First-principles data

* NbBC (#187): HISS calculated band-gap energy 0.00 eV
* PdIn (#198): r2SCAN+D3(BJ)-ATM atomic volume 17.7 Å^3/atom
* HfTaS2Se2 (#8), freestanding sheet, 2 layers: HSE06+D3(BJ) calculated band-gap energy 0.00 eV
* α-SrSiO3 (C2/c), Lu substituting for Sr (site 2 of 2), 1 in 6: hybrid DFT (HSE06) (remark: doubtful: it includes the strain energy of another functional's geometry) ΔE_sub 2.44 eV
* rock-salt ZrN (#225): r2SCAN+D3(BJ)-ATM electronic density of states near the Fermi level (within about 0.4 eV) 0.305 states/eV per atom
* Cr3Fe2Ir4 (#71): DFT (PBEsol) (remark: not the ground state; doubtful) isotropic Poisson ratio (VRH) 0.221, longitudinal sound speed in the polycrystalline material 5.198 km s⁻¹, transverse acoustic velocity v_T in polycrystalline form 3.109 km s⁻¹, θ_D from the mean sound velocity 440.8 K
* YMn2Si (#160): vdW-DF2 calculated band-gap energy 0.00 eV
* CaRhBi (Pnma), (100) surface, 3.6 Å film: r2SCAN+SOC VBM depth below vacuum 3.30 eV